Simulation summary

At the r2SCAN+rVV10 level, a single O adatom on Rh(100) (remark: the program warned about an electronic state) shows a d_min(adatom–Rh) at the saddle point of the lowest-energy hopping path of 1.89 Å, a height above the topmost atom of the clean surface at the saddle point of the lowest-barrier hop of 1.32 Å, a Bader charge at the saddle point for the most favorable hop of -0.76 e and a magnitude of the adatom's Hirshfeld spin moment at the transition state of the lowest-barrier hop of 0.00 μ_B.